Simulation summary

| Formula | Symmetry | Method | Electron self-trapping energy [eV] | Depth of the self-trapped electron's level [eV] | Self-trapping energy of an electron on a metal or metalloid [eV] |
|---|---|---|---|---|---|
| BiSbF<sub>7</sub> | P1 | r²SCAN+rVV10 | 1.72 | 3.53 | 1.72 |